DFT results

## amorphous SiO2 with 4.1 OH per nm², reaction [C4H7O2]* + HfCl4 → Cl* + [C4H7O2]HfCl3 at a full inhibitor layer of butanoic acid (bound by nPrCOOH + OH* → C4H7O2* + H2O; 3.4 per nm²), less one molecule per cell,, 1.45 nm² cell, gas at 10 Pa
transition-state theory on rev-vdW-DF2//r2SCAN+rVV10 results
remark: not checked against measurements; a higher saddle may lie on the way; an unconfirmed saddle; one patch of a glass that a learned potential made; the slab has a lower form; with estimated vibrations
base-10 logarithm of the unimolecular rate constant from the adsorbed state in s⁻¹ at 250 °C: -4.4